Calculated properties

Crystal, Symmetry, Method, Largest local moment [Bohr magnetons], Saturation magnetisation μ_0M_s [T], min(E_non-FM) − EFM [meV per magnetic atom]
NiFeO(PO4), Pnma, r²SCAN+U, 3.90, 0.00, -69